Computed values

AgCu2Pd3 [P-3m1, No. 164] was studied in HSE06, where its speed of sound (longitudinal, polycrystalline) equals 4.253 km/s, its isotropic aggregate VS equals 1.939 km/s and its Debye temperature derived from elastic moduli equals 266.6 K.
Within PET-MAD-S 1.6 (machine-learned potential), SnInCu4 [F-43m, No. 216] is found to have a speed of sound (longitudinal, polycrystalline) of 3.889 km/s, an isotropic aggregate VS of 1.829 km/s and a Debye temperature derived from elastic moduli of 248.8 K.
AlRhZrSr [F-43m, No. 216] was studied in PET-OMat-S (machine-learned potential), where its speed of sound (longitudinal, polycrystalline) equals 4.037 km/s, its isotropic aggregate VS equals 1.448 km/s and its Debye temperature derived from elastic moduli equals 180.4 K.
Within PBEsol, Co9TiTa2 [P-3m1, No. 164] is found to have a speed of sound (longitudinal, polycrystalline) of 6.296 km/s, an isotropic aggregate VS of 3.531 km/s and a Debye temperature derived from elastic moduli of 520.3 K.
Ru2La2SiGe [Imma, No. 74] was studied in PBEsol, where its speed of sound (longitudinal, polycrystalline) equals 4.168 km/s, its isotropic aggregate VS equals 2.295 km/s and its Debye temperature derived from elastic moduli equals 275.6 K.
Mg2CoZnCu2 [C2/m] was studied in PBEsol, where its speed of sound (longitudinal, polycrystalline) equals 5.504 km/s, its isotropic aggregate VS equals 2.989 km/s and its Debye temperature derived from elastic moduli equals 413.1 K.
Within PET-OMAD-S (machine-learned potential), W4HfSc [F-43m, No. 216] is found to have a speed of sound (longitudinal, polycrystalline) of 4.556 km/s, an isotropic aggregate VS of 2.319 km/s and a Debye temperature derived from elastic moduli of 295.5 K.
Ga4AsP2Sb [I-4] was studied in GFN1-xTB (tight binding), where its speed of sound (longitudinal, polycrystalline) equals 4.763 km/s, its isotropic aggregate VS equals 2.596 km/s and its Debye temperature derived from elastic moduli equals 297.9 K.
AlCuMo [Imma, No. 74] was studied in PBEsol, where its speed of sound (longitudinal, polycrystalline) equals 6.704 km/s, its isotropic aggregate VS equals 3.830 km/s and its Debye temperature derived from elastic moduli equals 534.9 K.
GaIn5N4As2 [P1, No. 1] was studied in PET-OMat-S (machine-learned potential), where its speed of sound (longitudinal, polycrystalline) equals 4.665 km/s, its isotropic aggregate VS equals 2.389 km/s and its Debye temperature derived from elastic moduli equals 299.7 K.
Ni4ZrHfB4 [Cmmm, No. 65] was studied in PBEsol, where its speed of sound (longitudinal, polycrystalline) equals 7.176 km/s, its isotropic aggregate VS equals 4.188 km/s and its Debye temperature derived from elastic moduli equals 640.6 K.
Ti3TaC2 [Pm, No. 6] was studied in PBEsol, where its speed of sound (longitudinal, polycrystalline) equals 5.775 km/s, its isotropic aggregate VS equals 2.744 km/s and its Debye temperature derived from elastic moduli equals 390.5 K.
Within SevenNet-l3i5 (machine-learned potential), half-Heusler IrTaGe is found to have a speed of sound (longitudinal, polycrystalline) of 4.117 km/s, an isotropic aggregate VS of 1.667 km/s and a Debye temperature derived from elastic moduli of 213.7 K.
Sn3P4 [P-43m, No. 215] was studied in MACE-MPA-0 (machine-learned potential), where its speed of sound (longitudinal, polycrystalline) equals 4.080 km/s, its isotropic aggregate VS equals 2.336 km/s and its Debye temperature derived from elastic moduli equals 261.6 K.
Within r2SCAN, Ga3GdO6 [R3, No. 146] is found to have a speed of sound (longitudinal, polycrystalline) of 6.290 km/s, an isotropic aggregate VS of 3.212 km/s and a Debye temperature derived from elastic moduli of 486.1 K.
Within GFN1-xTB (tight binding), Al3GaAsP2Sb [Amm2, No. 38] is found to have a speed of sound (longitudinal, polycrystalline) of 5.330 km/s, an isotropic aggregate VS of 2.734 km/s and a Debye temperature derived from elastic moduli of 322.2 K.